1. beta-N₄Si₃ (#176), Si-site Rh, direction-averaged, q = +1, n_def = 1e20 cm⁻³, carrier-phonon scattering not included: PBEsol (partly with r2SCAN force constants) + T-matrix and Boltzmann transport (remark: the same calculation in r2SCAN missed its lab check on dopants that give free carriers; the defect's scattering is probably a little low; may not be converged in the phonon mesh; this method makes the pure crystal's conductivity far too high) phonon thermal conductivity at room temperature with defect-induced force-constant changes but no mass difference 69.9 W m-1 K-1
2. MgZn7Se8 (F-43m), Sb on Zn's site, an ordered alloy, on the 4b site with 4 Se neighbours at a mean 2.47 Å, in the growth that favours it most, with chemical potentials relative to the elements of 0 eV for Sb and -1.21 eV for Zn: r2SCAN with HSE06 band edges (remark: an unsure finite-size correction; not checked against measurements) defect formation energy at the valence band maximum (q = +3) -0.03 eV
3. α-cristobalite SiO2(101) with 4.9 single silanols per nm², Sn atom (in C8H21N2Sn; bonded to 2 N and C, and to O of the surface) of the adsorbed product of the step O-H* + Sn(tBu)(NMe2)3 → O-Sn(tBu)(NMe2)2* + HNMe2, coverage 0.61 per nm²: r2SCAN ΔSCF on r2SCAN+rVV10 geometries (remark: not checked against measurements; the product may have lower forms) core-level Sn 3d5/2 binding-energy shift (relative to Sn bonded to 3 N and C in gaseous Sn(tBu)(NMe2)3) 1.24 eV, initial-state part of the Sn 3d5/2 shift (relative to Sn bonded to 3 N and C in gaseous Sn(tBu)(NMe2)3) 1.72 eV, final-state (screening) part of the Sn 3d5/2 shift (relative to Sn bonded to 3 N and C in gaseous Sn(tBu)(NMe2)3) -0.48 eV
4. C-type O₃Y₂, F-vacancy pair (F_O–v_Y), charge -1, spin 1/2, on the Y site with 6 O at a mean 2.28 Å, about C1 symmetry, nucleus: F with 3 Y at 2.26 to 2.41 Å, part of the defect, 5.05 Å from the atom with the most spin: DFT-HSE06 (remark: this charge is never the stable one; in a test radical the isotropic part was over 25% off the all-electron value) a_iso(¹⁹F) 0.01 MHz, anisotropic ¹⁹F hyperfine constant b (A∥ = a + 2b) 0.55 MHz
5. reaction TiCpCl3* + H* → TiCpCl2* + HCl* on Al-terminated γ-TiAl(110) precovered with 6.6 H per nm², periodic surface cell of 1.37 square nanometres: r2SCAN+rVV10//rev-vdW-DF2 (remark: the same calculation in rev-vdW-DF2 missed its lab check on clean surfaces' barriers; the layer has a lower arrangement that the search missed; the energy of spin polarization is rev-vdW-DF2's; the path's real top is probably higher; only an estimate, as no saddle converged; the slab's lower magnetic state isn't used; it binds differently on the clean surface; the clean surface's value is doubtful) ETS(covered) − ETS(clean), both relative to the gas phase 0.04 eV
6. gas-phase ligand exchange Ru(C2H5)Cp(CO)2 + Al(CH3)3 → Ru(C2H5)(CH3)(CO)2 + Al(CH3)2Cp: ωB97M-V//ωB97X-D3(BJ) (ωB97X-V for some structures) (remark: not checked against measurements; DFT didn't confirm the whole path) ΔHTS (298 K, singlet, step 1 of 2, vs. separated reactants) 112.0 kJ mol⁻¹
7. gas-phase insertion NbH3Cp2 + SiCl2 → NbH2(SiHCl2)Cp2: transition-state theory with Eckart tunneling on ωB97M-V//ωB97X-D3(BJ) (remark: this method missed its lab check on rates; overstated, as the saddle lies below the reactants; may be far slower at low pressure) high-pressure-limit log₁₀(reaction efficiency per collision) at 100 °C -1.6, high-pressure-limit log₁₀(reaction efficiency per collision) at 200 °C -2.5, high-pressure-limit log₁₀(reaction efficiency per collision) at 300 °C -3.1, high-pressure-limit log₁₀(reaction efficiency per collision) at 400 °C -3.5
8. hexagonal La₂O₃ (#164), La-site Fe, spin magnetic moments of 6 and 7 μB in charge states +3 and +2, respectively, metastable in charge state +3: DFT-r2SCAN (remark: the same atoms are lower as another defect; may be a broken-symmetry spin state; the spin is unsure; a lower electronic state was found; the host also self-traps holes; such energies were too low in their lab check) vertical optical ionization energy, hole to the valence band, initial charge state +3 1.45 eV
9. the reaction COH* → CO* + H* on Pt(111): rev-vdW-DF2 (remark: not checked against measurements) reaction energy E_rxn, non-interacting separate adsorbates -0.48 eV
10. (0001) face of AlN with three quarters of its outermost aluminum atoms bound to NH₂ and the remainder to NH₃, Al atom (bonded to 3 C, and to N of the surface) of intact adsorbed AlEt3, coverage 1.00 × 10¹⁴ cm⁻²: r2SCAN on r2SCAN+rVV10 geometries (remark: the slab has an unscreened polarization field) ground-state q_Bader(Al) 2.28 e, Bader charge of Al with the core hole (hole charge included) 2.26 e, ΔN_Bader of the adsorbate (core-hole state minus ground state, overestimates charge transfer) 0.22
11. interstitial H in non-crystalline Sn-Zn oxide of metal ratio Sn:Zn = 1:2, 154-atom supercell, sample 5, EF at the CBM, referenced to ½H₂: DD-PBE0 (remark: a learned potential made the glass; not checked against measurements) formation energy at the most stable site in charge state +1 -0.67 eV, E_form at the most stable site (q = -1, hydride only for q = -1) 0.09 eV
12. the reaction Mo(PhMe)* → Mo* + PhMe* on Mo(110): harmonic transition-state theory on r2SCAN+rVV10//rev-vdW-DF2 (remark: the same calculation in rev-vdW-DF2 missed its lab check on barriers; an adsorbate's ring lies on the surface, and has nearly left its metal) 200 °C forward rate constant, log10(k/s⁻¹) 7.9, 300 °C forward rate constant, log10(k/s⁻¹) 8.8, 400 °C forward rate constant, log10(k/s⁻¹) 9.5
13. sapphire (Al₂O₃), Al-site Ca, charge +1, spin 1, about C1 symmetry, nucleus: Al with 6 O at 1.80 to 2.16 Å, 2.16 Å from the atom with the most spin: DFT-HSE06 (remark: the isotropic part lacks core polarization) smallest-magnitude principal component of A(²⁷Al) -11.4 MHz, intermediate-magnitude principal component of A(²⁷Al) -12.1 MHz, largest-magnitude principal value of the ²⁷Al hyperfine tensor -12.4 MHz
14. a single Au adatom at an A step (with a square microfacet) of Rh(111): r2SCAN+rVV10 (remark: this method missed its lab check on metal adatoms; the slab's magnetism may be an artefact) ΔE_ads at the bottom of the step, from the free atom (negative for exothermic adsorption) -4.244 eV
15. reaction Ti(CH3)2Cp2(g) + 3/4 N2H4(g) → TiN(s) + 2 CpH(g) + 1/12 N2(g) + 2 CH3(g) + 1/3 NH3(g): RPBE//rev-vdW-DF2 (remark: this method missed its lab check, putting depositions too far uphill) ΔE_elec of reaction 0.81 eV, reaction free energy at 200 °C with each gas at 1 bar -1.55 eV, reaction free energy at 300 °C with each gas at 1 bar -1.97 eV, reaction free energy at 400 °C with each gas at 1 bar -2.38 eV
16. Si dangling bond (three O back bonds) near the SiO₂/Si(001) interface (model 2), 2.6 Å into the amorphous SiO2 from interface 1, total charge 0, reaction: Si-Cl + H2O → Si-OH + HCl: DFT-r2SCAN (remark: one path at one site in one model; only H's modes are counted, with one too many at the saddle; not checked against measurements) forward-barrier shift from zero-point motion with hydrogen -0.003 eV, zero-point energy contribution to the forward reaction barrier for deuterium -0.002 eV, ZPVE correction to the reverse reaction barrier with H 0.105 eV, zero-point shift of the backward barrier, ²H 0.074 eV, ZPE(final state) − ZPE(initial state), H isotope -0.108 eV, zero-point vibrational energy (ZPVE) correction to the energy of reaction, deuterium case -0.076 eV
17. bare (110) surface of RuO₂, ordered monolayer of the alcohol C8H18O (R-OH → RO* + H*, R = octyl, H* on a surface anion), areal density 2.55 nm⁻², 1-molecule supercell: BEEF-vdW on rev-vdW-DF2 geometries (remark: not checked against measurements; r2SCAN+rVV10's magnetism here may be an artefact) bare-surface work function Φ0 5.78 eV
18. WC (P-6m2), WC-type structure, in tension along [0001], other stresses relaxed: DFT-r2SCAN ρv² of the slowest elastic wave at 10% elongation 195.5 GPa, ρv² of the slowest elastic wave at 12.5% elongation 162.4 GPa
19. the aqueous conversion of [Ru(C10H12N2O8)(H2O)]⁻ (octahedral, doublet, ligand bound by 2 amine N and 3 carboxyl O) to [Ru(C10H12N2O8)(H2O)]⁻ (capped octahedral, doublet, ligand bound by 2 amine N and 4 carboxyl O), ligand, in any protonation state: ethylenediaminetetraacetate: ωB97M-V/SMD//B3LYP-D4 with 12 explicit outer waters and a learned potential's vibrations (remark: not checked against measurements; unsure by about 10 kJ/mol; a structure keeps a stray imaginary mode) change in standard Gibbs free energy at 25 °C 28.0 kJ mol⁻¹
20. gaseous V(NtBu)H3, name: (tert-butylimido)trihydridovanadium: binary-encounter-Bethe (BEB) theory on Hartree-Fock orbitals with an ωB97M-V threshold (remark: not checked against measurements; its ionization threshold is unsure) peak value of the total electron ionisation cross-section Q_ion 16.9 Å², electron energy at the ionization cross section maximum 77 eV
21. reaction Ru(acac)3(g) + 45/16 Al(CH3)3(g) → Ru(s) + 45/16 Al(acac)(CH3)2(g) + 3/8 CHCCHCO(g) + 9/4 CH4(g), acac: acetylacetonate: ωB97M-V with measured sublimation enthalpies (remark: this method missed its lab check) enthalpy change of the reaction at 298 K -6.88 eV
22. the reaction HCN* → CH* + N* on Si-terminated NbSi2(10-12) precovered with 3.9 Cl per nm², 1.53 nm² cell: optB88-vdW//rev-vdW-DF2 (remark: the same calculation in rev-vdW-DF2 missed its lab check on clean surfaces' barriers; the barrier may be far too high, as the path may not begin at the reactant's lowest pose; any barrier to entering the layer is left out) apparent activation energy relative to the gas-phase reactant -0.94 eV
23. reaction Hf(NH2)CpCl2* → HfCpCl2* + NH2* on Hf/N-terminated HfN(100): harmonic transition-state theory on rev-vdW-DF2 (remark: this method missed its lab check on barriers) 200 °C forward rate constant, log10(k/s⁻¹) 4.0, 300 °C forward rate constant, log10(k/s⁻¹) 5.6, 400 °C forward rate constant, log10(k/s⁻¹) 6.7, log10 of the backward rate constant in site⁻¹ s⁻¹ at 300 °C and unit coverages 10.6
24. La substituting for Hf at the 180° domain wall on (010) in ferroelectric orthorhombic (Pca2_1) HfO₂, with the tetragonal pattern reversed and the polar layers in register, which is locally Pbca, at +1% biaxial strain across the polar axis, charge -1, defect at (0, 0, 0) of the non-polar parent's cell, one defect per 53 Å² of wall, wall moving with oxygen crossing the cation plane: LDA on r2SCAN+rVV10 geometries (remark: not checked against measurements) pristine-wall migration barrier for the same area of wall 0.855 eV